crystal & symmetry & case & method & remark & result \\
\hline
cubic Laves phase lanthanum dialuminide & Fd-3m & gallium replacing aluminum (Ga_Al), sublattice concentration 1/16 & r²SCAN & - & near-Fermi-level density of states (DOS, window half-width ≈ 0.4 eV) 0.550 states/eV per atom \\
Sr14CaMg & P4/mmm & neutral strontium vacancy (V_Sr) (site 2 of 5), supercell of 32 atoms & HSEsol & - & near-Fermi-level density of states (DOS, window half-width ≈ 0.4 eV) 1.054 states/eV per atom \\
YTi2Rh2 & I4/mmm & neutral Y vacancy, 25-atom cell & mBEEF & - & near-Fermi-level density of states (DOS, window half-width ≈ 0.4 eV) 0.844 states/eV per atom \\
ZrVPt6 & P4/mmm & neutral platinum vacancy (Vac_Pt) (next to 8 Pt, 2 V and 2 Zr), supercell of 32 atoms & r²SCAN+D3(BJ) & - & near-Fermi-level density of states (DOS, window half-width ≈ 0.4 eV) 0.570 states/eV per atom; spin polarisation of the electronic states near the Fermi level 47.44 %; M_tot per cell 6.359 μ_B; largest atomic spin magnetic moment 1.831 μ_B \\
Ta4N5 & I4/m & antimony replacing tantalum (Sb_Ta), sublattice concentration 1/16 & r²SCAN & - & near-Fermi-level density of states (DOS, window half-width ≈ 0.4 eV) 0.185 states/eV per atom \\
Co2Pd3Ni3 & Cm & - & GGA-PBEsol & - & near-Fermi-level density of states (DOS, window half-width ≈ 0.4 eV) 1.252 states/eV per atom; spin polarisation of the electronic states near the Fermi level -63.37 %; largest atomic spin magnetic moment 1.875 μ_B \\
Sc2TiPt9 & P4/mmm & - & r²SCAN & - & near-Fermi-level density of states (DOS, window half-width ≈ 0.4 eV) 0.497 states/eV per atom \\
MoPt2Ge3 & Pmc21 & neutral germanium vacancy (V_Ge) (next to 2 Ge, 2 Mo and 4 Pt), supercell of 24 atoms & HSE & - & near-Fermi-level density of states (DOS, window half-width ≈ 0.4 eV) 0.273 states/eV per atom \\
Sn2Si5C & Pm & - & GGA-PBEsol & - & near-Fermi-level density of states (DOS, window half-width ≈ 0.4 eV) 0.280 states/eV per atom \\
Sc2Fe3Ir & P63/mmc & Cr substituting for Fe, 1 in 18 & GGA-PBEsol & doubtful & near-Fermi-level density of states (DOS, window half-width ≈ 0.4 eV) 0.954 states/eV per atom; spin polarisation of the electronic states near the Fermi level -3.54 %; M_tot per cell 2.519 μ_B; largest atomic spin magnetic moment 1.453 μ_B \\
ScTaFe4 & F-43m & hafnium replacing tantalum (Hf_Ta), sublattice concentration 1/4 & HISS & - & near-Fermi-level density of states (DOS, window half-width ≈ 0.4 eV) 0.268 states/eV per atom; spin polarisation of the electronic states near the Fermi level 54.59 %; largest atomic spin magnetic moment 3.000 μ_B \\
Sr4PtPd5P6 & Immm & neutral P interstitial, 32-atom cell & r²SCAN+SOC & - & near-Fermi-level density of states (DOS, window half-width ≈ 0.4 eV) 0.323 states/eV per atom \\
TiMo & Pmmn & - & r²SCAN+rVV10 & - & near-Fermi-level density of states (DOS, window half-width ≈ 0.4 eV) 1.095 states/eV per atom \\
Ta5B2Ge & Fmmm & hafnium replacing tantalum (Hf_Ta) (4-fold site), sublattice concentration 1/20 & HSE & - & near-Fermi-level density of states (DOS, window half-width ≈ 0.4 eV) 0.294 states/eV per atom \\
NbRuCo4 & F-43m & - & N12 & - & near-Fermi-level density of states (DOS, window half-width ≈ 0.4 eV) 1.464 states/eV per atom; spin polarisation of the electronic states near the Fermi level -41.65 %; largest atomic spin magnetic moment 1.322 μ_B \\
La6In2CO & Fm-3m & - & AM05 & - & near-Fermi-level density of states (DOS, window half-width ≈ 0.4 eV) 0.606 states/eV per atom \\